Simulation summary

Cu8 Sc1 (No. 139); r2SCAN; ratio of absorption cross-section to particle volume for a small sphere suspended in water at wavelengths of 400 to 700 nm: 21 μm²/μm³; ratio of absorption cross-section to particle volume for a small sphere suspended in water at wavelengths of 700 to 1350 nm: 3.8 μm²/μm³
As4 Ca2 Cu1 Pd3 (No. 115); r2SCAN; ratio of absorption cross-section to particle volume for a small sphere suspended in water at wavelengths of 400 to 700 nm: 28 μm²/μm³; ratio of absorption cross-section to particle volume for a small sphere suspended in water at wavelengths of 700 to 1350 nm: 5.4 μm²/μm³
Rh5 Ru4 V4 (No. 87); r2SCAN; ratio of absorption cross-section to particle volume for a small sphere suspended in water at wavelengths of 400 to 700 nm: 6.2 μm²/μm³; ratio of absorption cross-section to particle volume for a small sphere suspended in water at wavelengths of 700 to 1350 nm: 2.2 μm²/μm³
Al1 Ni1 Pt2 (No. 65); r2SCAN; ratio of absorption cross-section to particle volume for a small sphere suspended in water at wavelengths of 400 to 700 nm: 15 μm²/μm³; ratio of absorption cross-section to particle volume for a small sphere suspended in water at wavelengths of 700 to 1350 nm: 4.5 μm²/μm³
Ag3 Ga1 In4 Sr2 (No. 115); r2SCAN; ratio of absorption cross-section to particle volume for a small sphere suspended in water at wavelengths of 400 to 700 nm: 23 μm²/μm³; ratio of absorption cross-section to particle volume for a small sphere suspended in water at wavelengths of 700 to 1350 nm: 5.0 μm²/μm³
Ge1 Ir2 Y5 (No. 140); r2SCAN; ratio of absorption cross-section to particle volume for a small sphere suspended in water at wavelengths of 400 to 700 nm: 16 μm²/μm³; ratio of absorption cross-section to particle volume for a small sphere suspended in water at wavelengths of 700 to 1350 nm: 5.9 μm²/μm³
Co1 Ga2 La1 Mg1 (No. 123); r2SCAN; ratio of absorption cross-section to particle volume for a small sphere suspended in water at wavelengths of 400 to 700 nm: 12 μm²/μm³; ratio of absorption cross-section to particle volume for a small sphere suspended in water at wavelengths of 700 to 1350 nm: 4.7 μm²/μm³
As1 Ni1 Zr1 (No. 187); r2SCAN; ratio of absorption cross-section to particle volume for a small sphere suspended in water at wavelengths of 400 to 700 nm: 13 μm²/μm³; ratio of absorption cross-section to particle volume for a small sphere suspended in water at wavelengths of 700 to 1350 nm: 5.3 μm²/μm³